Simulation summary

Q: What does a mean-field microkinetic model on optB88-vdW//rev-vdW-DF2 (worse than guessing on published processes) give for MoO$_2$Br$_2$/SiHCl$_3$/H$_2$ thermal ALD of MoSi$_2$ on Mo/Si-terminated tetragonal MoSi$_2$(110) (doses: 10 Pa for 2 s then 100 Pa for 10 s then 100 Pa for 10 s, with 5 s purges) (remark: this model missed its lab check; some by-products' volatility is assumed; no growth of MoSi2, with solid SiO2 favoured; that may be false, as this functional puts deposition too far uphill)?
A: The net Mo deposition per ALD cycle at 100 °C is 0.00 atoms/nm², the net Si deposition per ALD cycle at 100 °C is 0.00 atoms/nm², the net Mo deposition per ALD cycle at 200 °C is 0.045 atoms/nm² and the net Si deposition per ALD cycle at 200 °C is 0.089 atoms/nm².

Task: estimate the result of a mean-field microkinetic model on optB88-vdW//rev-vdW-DF2 (worse than guessing on published processes) for thermal atomic layer deposition of Mo on Mo(111) from MoO$_2$Cl$_2$ and HCOOH, with MoO$_2$Cl$_2$ dosed first (doses: 10 Pa for 2 s then 100 Pa for 10 s, with 5 s purges) (remark: this model missed its lab check; a real surface may go on oxidising; self-limited growth, with solid MoO2 favoured).
Answer: net Mo deposition per ALD cycle at 300 °C 0.17 atoms/nm²

Q: What does a mean-field microkinetic model on optB88-vdW//rev-vdW-DF2 (worse than guessing on published processes) give for thermal ALD of Mo5Si3 on Si-terminated Mo5Si3(110) from MoF5, then SiH2I2 (doses: 10 Pa for 2 s then 100 Pa for 10 s, with 5 s purges) (remark: this model missed its lab check; growth from the precursor alone may be false; some by-products' volatility is assumed; saturation is unsure, as dense layers rebuild the surface; self-limited growth, off the film's composition; the amount may depend on the film's assumed reach)?
A: The net Mo deposition per ALD cycle at 300 °C is 0.34 atoms/nm², the net Si deposition per ALD cycle at 300 °C is 0.68 atoms/nm², the net Mo deposition per ALD cycle at 400 °C is 2.3 atoms/nm² and the net Si deposition per ALD cycle at 400 °C is 4.6 atoms/nm².

Task: estimate the result of a mean-field microkinetic model on rev-vdW-DF2 (worse than guessing on published processes) for thermal (non-plasma) ALD of Mo$_2$N on the Mo/N-terminated β-Mo$_2$N(001) surface, MoI$_4$ first, then NH$_3$, then H$_2$ (doses: 10 Pa for 2 s then 100 Pa for 10 s then 100 Pa for 10 s, with 5 s purges) (remark: this model missed its lab check; the model lacks some of a nitride's states, so a lack of growth may be false; growth from the precursor alone may be false; saturation is unsure, as dense layers rebuild the surface; by-products leave only because the model's crowding weakens their binding; unlimited, CVD-like growth from an endless supply of gas, off the film's composition; the amount may depend on the film's assumed reach; the outcome rests on a by-product's vapour pressure, which is very unsure).
Answer: net Mo deposition per ALD cycle at 400 °C 35 atoms/nm² and net N deposition per ALD cycle at 400 °C 35 atoms/nm²